## Co6PdPt3Ni6 (Fmm2)
PBEsol results
net magnetization: 1.04 μB per atom

## Sc5S7 (C2/m), neutral missing scandium atom (v_Sc) (site 1 of 3), 36-atom host supercell
LDA results
mean density of states in a window of roughly ±0.4 eV centred on EF: 0.049 states/eV per atom

## Sc3Hf2ZrN6(010) slab (C2/m), 14.3 Å thick film
r²SCAN results
mean density of states in a window of roughly ±0.2 eV centred on EF: 0.354 states/eV per atom

## chromium(III) nitride (CrN) (I4/mmm), nickel incorporated on the chromium sublattice (Ni_Cr), sublattice concentration 1/16
HISS results
mean density of states in a window of roughly ±0.4 eV centred on EF: 0.077 states/eV per atom
near-EF spin polarization: -18.20 %
net μ_spin per cell: 1.986 μB
largest atomic spin magnetic moment: 2.623 μB

## ZrNb3Fe4P4 (Pm)
mBEEF results
volume: 12.6 A^3/atom

## YAP (yttrium monoaluminate), cadmium incorporated on the yttrium sublattice (Cd_Y), sublattice concentration 1/8
PBEsol results
remark: doubtful: the moment doesn't fit the electron count, so bands are partly filled on this k-mesh
net μ_spin per cell: 0.873 μB
largest atomic spin magnetic moment: 0.091 μB

## TaW3S7Se (Pm), neutral selenium on the tungsten site (Se_W) (next to 5 S and 1 Se), 24-atom host supercell
TASK results
mean density of states in a window of roughly ±0.4 eV centred on EF: 0.312 states/eV per atom

## sodium wolframate (Na2WO4) (Fd-3m), neutral sodium on the tungsten site (Na_W), 28-atom supercell, elemental reference states
PBEsol results
remark: doubtful: the cell, or its vacuum, may be too small for this result
E_f: 14.62 eV

## Zr2Ta3Si4 (P21/c)
PBEsol results
mean density of states in a window of roughly ±0.4 eV centred on EF: 0.359 states/eV per atom

## Hf2NbAl(010) slab (Cmcm), 9.9 Å thick film
PBEsol results
mean density of states in a window of roughly ±0.2 eV centred on EF: 1.108 states/eV per atom

## CdSiN2 (Pna21), (010) surface, 10.0 Å film
PBEsol results
surface energy σ: 1.88 J/m2

## CoCuInBi(110) slab (Pmc21), 6.4 Å thick film
PBEsol results
surface energy σ: 0.61 J/m2

## MgTiPt6 (P4/mmm), neutral platinum on the magnesium site (Pt_Mg), 32-atom supercell, elemental reference states
HSE06 results
remark: doubtful: it includes the strain energy of another functional's geometry
E_f: 3.17 eV

## Ba3Sr3Sn2PbGe3 (C2)
PET-OMAD-S (machine-learned potential) results
enthalpy of formation: -0.63 eV/atom

## Ga3NAsSb (Imm2)
PBEsol results
wavenumber of the lowest-lying optical phonon at the Brillouin zone centre (negative if imaginary): 43.90 1/cm

## CsRbNa2Se2 (P4mm)
r²SCAN results
a-axis lattice constant: 4.935 Å
lattice parameter c: 8.008 Å